{"compound": "Pt-Pb-Bi compound PtPb3Bi", "space_group": "P42/mnm, no. 136", "system": "Sn(Bi), 1-in-8 replacement", "method": "SCAN+rVV10", "density of states N(E) averaged over approximately EF ± 0.4 eV [states/eV per atom]": 0.409}
{"compound": "Ru-Ir-Cu-Al compound RuIr2Cu2Al4", "space_group": "C2, no. 5", "system": "Au(Ru), 1-in-4 replacement", "method": "OFR2", "density of states N(E) averaged over approximately EF ± 0.4 eV [states/eV per atom]": 0.581}
{"compound": "TiMoReS6", "system": "neutral Mo-on-S antisite (next to 2 Mo and 1 Ti) in a sheet, 27-atom cell", "method": "TASK", "density of states N(E) averaged over approximately EF ± 0.4 eV [states/eV per atom]": 0.184}
{"compound": "Mo2V2S5Se3", "space_group": "Pm, no. 6", "system": "Sb(V) (next to 1 S and 5 Se), 1-in-4 replacement", "method": "DFT-LDA", "density of states N(E) averaged over approximately EF ± 0.4 eV [states/eV per atom]": 0.500, "max. atomic spin moment ms [μB]": 0.004}
{"compound": "Ti-Ta-Nb-Ru compound Ti3Ta2NbRu6", "space_group": "I4/mmm, no. 139", "method": "HSE", "density of states N(E) averaged over approximately EF ± 0.4 eV [states/eV per atom]": 0.707}
{"compound": "Y3IrPtAgIn3", "space_group": "P3, no. 143", "system": "Ni(Pt), 1-in-6 replacement", "method": "BEEF-vdW", "density of states N(E) averaged over approximately EF ± 0.4 eV [states/eV per atom]": 0.565}
{"compound": "V-Ir-Rh compound VIrRh2", "space_group": "P4/mmm, no. 123", "system": "Vac(V) (q = 0), simulation box of 32 atoms", "method": "GGA-PBEsol", "density of states N(E) averaged over approximately EF ± 0.4 eV [states/eV per atom]": 0.803}
{"compound": "rock-salt GaTe", "space_group": "Fm-3m, no. 225", "system": "Bi(Ga), 1-in-27 replacement", "method": "r²SCAN", "remark": "doubtful", "density of states N(E) averaged over approximately EF ± 0.4 eV [states/eV per atom]": 0.465}
{"compound": "MgAg2TeSe4", "space_group": "Imma, no. 74", "system": "In(Mg), 1-in-4 replacement", "method": "r²SCAN+SOC", "density of states N(E) averaged over approximately EF ± 0.4 eV [states/eV per atom]": 0.175}
{"compound": "rutile VO2", "system": "Mo(V), 1-in-8 replacement", "method": "r²SCAN", "density of states N(E) averaged over approximately EF ± 0.4 eV [states/eV per atom]": 0.370, "spin polarisation of the electronic states near the Fermi level [%]": 97.07, "M_tot per cell [μB]": 9, "max. atomic spin moment ms [μB]": 1.224}
{"compound": "Ca-La-Al compound Ca3LaAl8", "space_group": "R3m, no. 160", "system": "V(Al) (q = 0) (site 4 of 4), simulation box of 48 atoms", "method": "r²SCAN-L", "density of states N(E) averaged over approximately EF ± 0.4 eV [states/eV per atom]": 0.513}
{"compound": "D022 TaAl3", "space_group": "I4/mmm, no. 139", "system": "Fe(Al) (site 1 of 2), 1-in-27 replacement", "method": "GGA-PBEsol", "density of states N(E) averaged over approximately EF ± 0.4 eV [states/eV per atom]": 0.292, "spin polarisation of the electronic states near the Fermi level [%]": -17.62, "M_tot per cell [μB]": 3.267, "max. atomic spin moment ms [μB]": 2.609}
{"compound": "MgTi2Ir2Co2Al", "space_group": "P-4m2, no. 115", "system": "Zn(Al), 1-in-4 replacement", "method": "r²SCAN+rVV10", "density of states N(E) averaged over approximately EF ± 0.4 eV [states/eV per atom]": 0.330, "spin polarisation of the electronic states near the Fermi level [%]": 51.20, "M_tot per cell [μB]": 3.156, "max. atomic spin moment ms [μB]": 1.064}
{"compound": "hafnium oxide Hf4O", "space_group": "Pm-3m, no. 221", "method": "HSE", "density of states N(E) averaged over approximately EF ± 0.4 eV [states/eV per atom]": 0.510}
{"compound": "scandium zinc oxide Sc3ZnO", "space_group": "P63/m, no. 176", "system": "C(O), 1-in-6 replacement", "method": "HSEsol", "density of states N(E) averaged over approximately EF ± 0.4 eV [states/eV per atom]": 0.556}
{"compound": "Ti6PtSn2", "space_group": "P-62m", "system": "neutral Ti interstitial, 27-atom cell", "method": "r²SCAN", "density of states N(E) averaged over approximately EF ± 0.4 eV [states/eV per atom]": 0.958}